According to r2SCAN+rVV10, Si(111):H with one H on every top-layer Si atom, after uptake of 1.7 HF per nm² (1.15 nm² cell) (remark: a rebuilt layer, which a real surface needn't reach; from a provisional projection) has a ⟨ICOHP⟩ of H–Si bonds, added H bound to 1 Si of -6.25 eV and a mean hydrogen–silicon bond order (ICOBI) for added hydrogen bound to 1 Si of 0.91.